Calculated properties

Q: What does GGA-PBE give for PtRuNi₂Si₂Ge₂ [Pm, no. 6] ((1,1) superlattice)?
A: The density is 8.998 g/cm³, the ⟨dNN⟩ is 2.382 Å, the cell length a is 5.535 Å, the lattice constant b is 3.286 Å, the c-axis lattice parameter is 6.239 Å and the interaxial angle β in the conventional cell is 90.38 °.

Task: estimate the GGA-PBE result for gallium aluminum indium antimonide (Ga₂AlInSb₄) [Pmm2, no. 25] ((2,2) superlattice).
Answer: density 5.026 g/cm³, ⟨dNN⟩ 2.721 Å, cell length a 4.471 Å, lattice constant b 18.07 Å, c-axis lattice parameter 6.282 Å and average distance d_avg from Al to the 4 nearest atoms 2.710 Å